Calculated properties

TaMgN2 [I4_1/amd], element: Mg
functional: r2SCAN, initial state alone
mean initial-state E_B(Mg 2p3/2): 48.76 eV
site-to-site spread (max − min) of Mg 2p3/2 binding energies in the initial-state approximation: 0.00 eV

MgZrN2 [I41/amd], element: Mg
functional: r2SCAN, initial state alone
mean initial-state E_B(Mg 2p3/2): 47.45 eV
site-to-site spread (max − min) of Mg 2p3/2 binding energies in the initial-state approximation: 0.00 eV